## TiSnSi2O8 in P3
PBEsol results
remark: doubtful: the cell and its end members may not have kept one structure
mixing energy relative to TiSiO4 and SnSiO4 in the P321 structure: 3.905 meV per atom